Calculated properties

## La2Rh4AgSb3 in No. 115, neutral antisite La on the Rh sublattice (LaRh) (site 2 of 3), calculated in a cell of 30 atoms
DFT (r2SCAN) results
mean outward shift of the defect site's first shell of neighbours: 0.344 Å
largest shift of a host atom: 0.383 Å

## HfTi5C3N3 in P4mm, neutral N vacancy (site 2 of 3), 48-atom cell
DFT (r2SCAN) results
mean outward shift of the defect site's first shell of neighbours: 0.094 Å
largest shift of a host atom: 0.107 Å

## InGaAl2N4 in No. 38, neutral Ga-site vacancy (VGa), calculated in a cell of 32 atoms
DFT (r2SCAN) results
mean outward shift of the defect site's first shell of neighbours: 0.281 Å
largest shift of a host atom: 0.296 Å

## ZrNi5Zn7 in No. 5, neutral Zn-site vacancy (VZn) (next to 4 Ni, 9 Zn and 1 Zr), calculated in a cell of 26 atoms
DFT (r2SCAN) results
mean outward shift of the defect site's first shell of neighbours: -0.009 Å
largest shift of a host atom: 0.212 Å